First-principles data

Hf2Ru5SiB2 [P4/mbm] / r2SCAN / states at the Fermi level per eV per atom of its element (Hf 5d): 0.28 / states at the Fermi level per eV per atom of its element (Ru 4d): 0.48 / states at the Fermi level per eV per atom of its element (Si 3p): 0.11 / states at the Fermi level per eV per atom of its element (B 2p): 0.071
Mn2Au [I4/mmm] / r2SCAN (remark: metallic, and in good metals electrons carry most of the heat) / electronic thermal conductivity by Wiedemann Franz at 300 K (PBEsol): 43 W/(m K) / bulk over shear modulus: 2.04 / longitudinal sound speed: 4.13 km/s / transverse sound speed: 2.25 km/s / mean sound speed: 2.51 km/s / Debye temperature: 299 K / minimum lattice thermal conductivity: 0.77 W/(m K)
SnInPd₄La₂ [P3̄m1] / r2SCAN / resistivity times mean free path along worst axis: 32.9 ×10⁻¹⁶ Ω m²
Al₄RuCa [Pmma] / r2SCAN / mean Bader basin volume (Ca): 14.2 Å³ / mean Bader basin volume (Ru): 38.8 Å³ / mean Bader basin volume (Al): 14.7 Å³
InPd₇As₂ [I4/mmm] / r2SCAN / computed band gap: 0.00 eV
Ce₂CsS₄ [Pnma] / r2SCAN+rVV10 / electrons per atom (filled shells, Cs 5p): 6.0 / band centre from the Fermi level (filled shells, Cs 5p): -8.06 eV / electrons per atom (filled shells, Ce 5d): 1.9 / electrons per atom (filled shells, Ce 4f): 1.1 / band centre from the Fermi level (filled shells, Ce 4f): -0.88 eV / electrons per atom (filled shells, S 3p): 4.7
Ba5AlRu2O11 [Pnma] / r2SCAN / energy of formation: -2.54 eV/atom
ZnSr₂H₆ [P3̄m1] / r2SCAN / electron density of states mass: 0.40 m_e / effective density of conduction states at 300 K: 6.3e+18 per cm³ / distance to the next conduction band: 2.59 eV / hole mass: 0.44 m_e / hole density of states mass: 1.0 m_e / effective density of valence states at 300 K: 2.7e+19 per cm³